crystal, system, functional, remark, result
"HfO2 (polar orthorhombic, No. 29) doped with Sc on 3.12% of cation sites and F on 1.56% of anion sites", "fully relaxed, one Hf31ScO63F SQS, lowest unconstrained polarization switching pathway found for 32 f.u.", HSE06 on r²SCAN+rVV10 geometries, not checked against measurements, activation barrier for ferroelectric switching 68.8 meV per formula unit
(210) slab in vacuum with 16 cation layers cleaved from bulk rock-salt MgO (space group Fm-3m), "2 by 1 cell, each surface having taken up 2 HF for every 39 Å²", r²SCAN on r²SCAN+rVV10 geometries, not checked against measurements, "surface energy γ (mean of both faces, relative to the crystal and free HF at 0 K) -0.4 J/m²; energy relative to the bulk rock salt (Fm-3m) phase and free HF at 0 K -58.1 meV per cation; binding energy per adsorbed HF relative to the pristine film (negative for favorable binding) -2.747 eV"